Calculated properties

Q: What does r²SCAN ΔSCF on r²SCAN+rVV10 geometries give for a surface Ti atom (bonded to 5 N, and to N of the adsorbate; 0.2 Å above the adsorbate-free surface's top heavy atom) beside the adsorbed product of the step NH3 → NH2* + H* (NH3 dissociates at a bond to H) on bare, unpassivated (100) TiN (at a coverage of 0.86/nm²) (remark: its lab check passed, but had no case like this; the program warned about the relaxation's electronic state; its calibration, in a metal, may not carry over; the product may have lower forms)?
A: The Ti 2p3/2 BE (vs. EF, one-point calibration to experiment) is 455.41 eV.

Task: estimate the r²SCAN ΔSCF on r²SCAN+rVV10 geometries result for a Ti atom (bonded to 4 Br, and to 4 Rh of the surface) of intact adsorbed TiBr4 on uncovered (111) face of rhodium (at a coverage of 1.01/nm²) (remark: its lab check passed, but had no case like this; partly dissociated, with a bond stretched by over 18%; its calibration, in a metal, may not carry over; less sure for a transition metal in a compound).
Answer: Ti 2p3/2 BE (vs. EF, one-point calibration to experiment) 454.70 eV

Q: What does PBEsol ΔSCF on r²SCAN geometries give for a Ti atom (bonded to 1 C at 2.23 Å, 1 N at 2.23 Å, 3 Al at 2.68 to 2.94 Å and 1 Hf at 3.20 Å; bonded to the added N; in the electrode's outer plane) at N on O's site (1.7 Å into the monoclinic HfO2(001) from the electrode's outer plane) in a stack of monoclinic HfO2(001) between Ti3AlC(001) electrodes (remark: atoms' shifts narrowly missed their lab check; one small model of the interface; atoms move off their sites; the stack's own moments are left out)?
A: The Fermi-level-referenced Ti 2p3/2 binding energy (calibrated with one measured line) is 454.88 eV, the Ti 2p XPS peak shift on the binding-energy scale, measured from the mean position inside the defect-free electrode is 0.29 eV, the titanium 2p chemical shift excluding final-state screening, referred to the average photoemission line inside the electrode when the defect is not present is 0.42 eV and the final-state contribution to the Ti 2p core-level shift relative to the mean line inside the electrode without the defect is -0.13 eV.

Q: What does PBEsol ΔSCF on r²SCAN+rVV10 geometries give for a Ti atom (bonded to 4 N, and to Cu of the surface) of intact adsorbed Ti(NMe2)4 on uncovered (111) face of copper (at a coverage of 0.67/nm²) (remark: its lab check passed, but had no case like this; its calibration, in a metal, may not carry over; less sure for a transition metal in a compound)?
A: The Ti 2p3/2 BE (vs. EF, one-point calibration to experiment) is 455.34 eV.

Q: What does r²SCAN ΔSCF on r²SCAN+rVV10 geometries give for a Ti atom (bonded to 4 Br, and to 4 Mo of the surface) of intact adsorbed TiBr4 on uncovered (110) face of molybdenum (at a coverage of 0.89/nm²) (remark: its lab check passed, but had no case like this; partly dissociated, with a bond stretched by over 18%; its calibration, in a metal, may not carry over; at best metastable, as a reacted form is lower; less sure for a transition metal in a compound)?
A: The Ti 2p3/2 BE (vs. EF, one-point calibration to experiment) is 453.90 eV.